First-principles data

Q: What does DFT-PBEsol give for the WNb (0 1 0) surface [Cmmm] (11.4 Å thick layer)?
A: The DOS near EF (about ±0.2 eV) is 0.878 states/eV per atom.

Q: What does DFT-PBEsol give for VFe2N3 [P3m1]?
A: The V/N is 10 Å³/atom.

Task: estimate the DFT-PBE result for the L11 PtCo (10-10) surface [R-3m] (5.5 Å thick layer).
Answer: magnetic moment per atom 1.2 μ_B/atom

Q: What does LAK give for Cl substituting for Te (site 1 of 2) in W2SSeTe2 [P3m1] (1 in 8) (remark: doubtful: it includes the strain energy of another functional's geometry)?
A: The substitution energy is 0.1 eV.

Task: estimate the PBE+D3(BJ) result for a 2D form of WSSe [P3m1] (number of layers: 2).
Answer: cleavage energy Ecl 0.6 J m-2

Q: What does PET-OMat-S+D3(BJ) (machine-learned potential) give for a tellurium substitutional on chlorine in hydrophilite (calcium dichloride) (on 1 of 16 sublattice sites)?
A: The substitution energy is 3.9 eV.

Q: What does DFT-r2SCAN give for a magnesium substitutional on copper in CuCaP [P6_3/mmc] (on 1 of 8 sublattice sites)?
A: The DOS near EF (about ±0.4 eV) is 0.315 states/eV per atom.

Q: What does PET-OMat-S (machine-learned potential) give for BiY8Sb3S6 [P-6m2]?
A: The V/N is 28 Å³/atom.

Task: estimate the PBE+D3 result for a 2D form of alpha-tin(II) oxide [P4/nmm] (number of layers: 4).
Answer: valence band maximum below the vacuum level 4.2 eV
In the lab, SnO (P4/nmm) shows an ionisation energy of 4.65 eV (film, p-type, measured in air, photoelectron spectroscopy in air).

Task: estimate the HSE06@PBE result for the SnZnAsP (0 1 0) surface [Cc] (8.1 Å thick layer).
Answer: valence band maximum below the vacuum level 5.4 eV

Q: What does PBE+D3 give for ordered In0.5Ga0.5Se [P3m1]?
A: The V/N is 28 Å³/atom.

Q: What does SevenNet-l3i5 (machine-learned potential) give for GeC3Si16 [P1]?
A: The V/N is 17 Å³/atom.

Task: estimate the DFT-HSE06 result for a 2D form of ordered WSe1.5S0.5 [Cm] (layer count 1).
Answer: calculated minimum direct band gap 2.248 eV

Q: What does DFT-PBEsol give for ZnGa2Te4 (zinc gallium telluride) [C2]?
A: The lattice parameter a is 8.388 Å, the b-axis lattice constant is 11.77 Å, the cell parameter along the c axis is 5.937 Å, the volumetric mass density is 5.730 g/cm^3, the mean distance to the closest neighbouring atom is 2.635 Å and the mean separation ⟨d⟩ between gallium and its 4 closest neighbors is 2.636 Å.
When ZnGa2Te4 (defect chalcopyrite (uncertain)) is measured, the density is 5.67 g/cm³.

Q: What does r²SCANh give for ZrLi2TeO6 [R3]?
A: The calculated largest energy gap near the Fermi level is 4.250 eV and the calculated gap between the highest occupied and lowest unoccupied levels is 4.250 eV.
In experiments on it, the band gap is 4.06 eV.

Task: estimate the DFT-PBEsol result for the (001) surface of monoclinic HfO2 [P21/c] (7.8 Å film).
Answer: electron affinity 3.0 eV
In experiments on HfO2 (phase not stated), the electron affinity is 2.5 eV.

Task: estimate the DFT-PBEsol result for a neutral zirconium-site vacancy in BaZrO3 (barium zirconium oxide) [Cmmm] (30-atom supercell at +0.8% (110) epitaxial strain).
Answer: total spin magnetic moment of the cell 4 μ_B and highest spin magnetic moment among all atomic sites 0.434 μ_B

Task: estimate the DFT-r2SCAN result for the α-germanium(II) telluride (11-20) surface (12.5 Å thick layer) (remark: doubtful: it includes the strain energy of another functional's geometry).
Answer: surface energy σ 0.2 J m-2

Task: estimate the DFT-PBEsol result for the fluorite-type In2Pt (1 1 1) surface (7.3 Å thick layer) (remark: doubtful).
Answer: DOS near EF (about ±0.2 eV) 0.567 states/eV per atom

Q: What does HSE03 give for a 2D form of ordered SnS0.75Se1.25 [Pm] (number of layers: 2) (remark: doubtful)?
A: The electron affinity is 5.1 eV.

Q: What does HSE06@PBE give for the ZnCdMgO3 (11-20) surface [P3m1] (8.4 Å thick layer)?
A: The calculated band gap Eg is 2.6 eV.

Task: estimate the EAM (force field) result for ordered W0.2Mo0.8 [I4/m].
Answer: V/N 16 Å³/atom

Task: estimate the PET-OMat-S (machine-learned potential) result for a tin substitutional on antimony in CuK5Sb2 [R-3m] (+1.2% biaxial strain in the (0001) plane (indexed on the ordered cell), 1 in 8).
Answer: substitution energy 1.3 eV

Task: estimate the PBE0@PBE result for the (11-20) surface of ZrSiC2 [P3m1] (6.6 Å film).
Answer: calculated minimum direct band gap 1.544 eV

Task: estimate the MACE-MPA-0+D3(BJ) (machine-learned potential) result for an aluminum substitutional on zinc (site 2 of 2) in Zn2MgO3 [R3] (on 1 of 8 sublattice sites).
Answer: substitution energy -2.7 eV

Q: What does DFT-r2SCAN give for the (10-10) surface of Pd2Si [P-62m] (5.6 Å film) (remark: doubtful)?
A: The DOS near EF (about ±0.2 eV) is 0.294 states/eV per atom.

Q: What does PET-OMat-S+D3(BJ) (machine-learned potential) give for a neutral indium-site vacancy in GaInAg2S4 [I-4] (32 atoms per supercell, pure elements as reference)?
A: The E_form is 4.1 eV.

Q: What does rev-vdW-DF2 give for a sheet of Pt2SSe3 [Pm] (1 layer) (remark: doubtful)?
A: The electron affinity is 4.5 eV.

Q: What does DFT-PBE give for a 2D form of CdGeBr2Cl4 (remark: doubtful)?
A: The reciprocal of the direction-averaged inverse hole effective mass is 4.925 m₀.

Task: estimate the vdW-DF-cx result for the CuAgCo2 (0 1 0) surface [Cm] (6.5 Å thick layer).
Answer: calculated band gap Eg 0.0 eV

Q: What does HSE06@PBE give for the gamma-TaNO (1 0 0) surface (6.2 Å thick layer)?
A: The electron affinity is 4.3 eV.

Task: estimate the revTPSS result for AlSc3YN5 [Cm] (remark: doubtful: it includes the strain energy of another functional's geometry).
Answer: formation energy per atom -1.7 eV per atom